initially bare cubic TaN(100), then modified (added O: 1.3 per nm²), recoil ejection of O from the surface, individual trajectory of oxygen recoiling perpendicularly outward from the very top of the slab, initial kinetic energy 9.124 eV, 1 O–Ta bond to the surface, 0 K, 0.77 nm² cell by r²SCAN molecular dynamics → O height change z(5.49 fs) − z(0) 0.53 Å, O height change z(12.89 fs) − z(0) 1.05 Å, O height change z(23.46 fs) − z(0) 1.58 Å, O height change z(35.08 fs) − z(0) 2.02 Å, O height change z(51.68 fs) − z(0) 2.53 Å